First-principles data

Task: estimate the PBE0@PBE result for Al3AsSb2 (#156) (-3% (10-10) biaxial strain, out-of-plane dimension fixed).
Answer: calculated smallest direct gap 1.752 eV

Q: What does DFT (PBE) give for Hf2CSi (#166) ((0001) biaxial strain, ε = -1%)?
A: The atomic volume is 15 Å3/atom.

Q: What does WC give for GeSiO4 (#65) (with the lattice vectors of SnSiO4) (remark: without LO-TO splitting)?
A: The highest phonon wavenumber at q = 0 (without LO–TO splitting) is 704 cm⁻¹.

Task: estimate the GFN1-xTB (tight binding) result for Sn2GeSi (#156).
Answer: lowest optical-branch frequency at the BZ center (negative for an imaginary mode) 25.53 cm⁻¹